Calculated properties

Q: What does TM give for BaAu2Sn (space group P63/mmc, #194)?
A: The D(E) averaged from about 0.4 eV below to about 0.4 eV above EF is 0.495 states/eV per atom.

Q: What does revTPSS give for Ni15Sn4Sb (space group P4/mmm, #123) (remark: doubtful: the average over energy may be far from the value at the Fermi level itself, and can even change the other way)?
A: The D(E) averaged from about 0.4 eV below to about 0.4 eV above EF is 0.660 states/eV per atom.

Task: estimate the rev-vdW-DF2 result for a neutral Sc-on-Ru antisite in ScRuGa (space group P-62m) (27-atom cell).
Answer: D(E) averaged from about 0.4 eV below to about 0.4 eV above EF 0.602 states/eV per atom

Task: estimate the r2SCAN+rVV10 result for Ba6PdN (space group C2/m, #12).
Answer: D(E) averaged from about 0.4 eV below to about 0.4 eV above EF 0.956 states/eV per atom

Task: estimate the PBEsol result for Pt substituting for Ni (site 3 of 5) in Ni12AlSi3 (space group P4/mmm, #123) (8.33% Pt-doped).
Answer: D(E) averaged from about 0.4 eV below to about 0.4 eV above EF 0.768 states/eV per atom

Task: estimate the optB88-vdW result for Ga substituting for Mo (site 2 of 3) in Mo3VSe3Te5 (space group P3m1, #156) (site fraction 1/9).
Answer: D(E) averaged from about 0.4 eV below to about 0.4 eV above EF 0.367 states/eV per atom, spin polarization P close to the Fermi level -3.48 %, net spin magnetization integrated over the cell 2.762 μ_B and largest single-site spin moment (m_max) 1.144 μ_B

Q: What does vdW-DF3-opt2 give for Sn substituting for Sc in rocksalt scandium monosulfide (space group Fm-3m, #225) (site fraction 1/16)?
A: The D(E) averaged from about 0.4 eV below to about 0.4 eV above EF is 0.521 states/eV per atom.

Q: What does PBEsol give for a neutral Cu vacancy in TiCu4ZnAl2 (space group P4/mmm) (32-atom cell)?
A: The D(E) averaged from about 0.4 eV below to about 0.4 eV above EF is 0.428 states/eV per atom.

Task: estimate the r2SCAN+D3(BJ) result for the neutral C vacancy (next to 6 Ti) in Ti2MoC2Si (space group P63mc, #186) (48-atom supercell).
Answer: D(E) averaged from about 0.4 eV below to about 0.4 eV above EF 0.337 states/eV per atom

Q: What does HSE06 give for Pt substituting for Ir (11-fold site) in Zr2Ir3In2 (space group R-3m) (8.33% Pt)?
A: The D(E) averaged from about 0.4 eV below to about 0.4 eV above EF is 0.212 states/eV per atom.

Task: estimate the r2SCAN+SOC result for Mo4Cr (space group I4/m, #87).
Answer: D(E) averaged from about 0.4 eV below to about 0.4 eV above EF 0.651 states/eV per atom

Q: What does PBEsol give for MoIr3 (space group P63/mmc)?
A: The D(E) averaged from about 0.4 eV below to about 0.4 eV above EF is 0.637 states/eV per atom.

Task: estimate the LDA result for Ta substituting for W (next to 4 Ti and 10 W) in Ti2W7 (space group P-3m1) (1 in 28).
Answer: D(E) averaged from about 0.4 eV below to about 0.4 eV above EF 0.739 states/eV per atom

Task: estimate the HSE06 result for Cd substituting for Ag in Au3Ag2Bi3 (space group P63/mcm, #193) (site fraction 1/8).
Answer: D(E) averaged from about 0.4 eV below to about 0.4 eV above EF 0.324 states/eV per atom

Q: What does rev-vdW-DF2 give for As substituting for Te (site 1 of 4) in TiMoTe4 (space group P-3m1, #164) (site fraction 1/24)?
A: The D(E) averaged from about 0.4 eV below to about 0.4 eV above EF is 0.428 states/eV per atom.

Q: What does HSE03 give for IrGe4 (space group P3121, #152)?
A: The D(E) averaged from about 0.4 eV below to about 0.4 eV above EF is 0.194 states/eV per atom.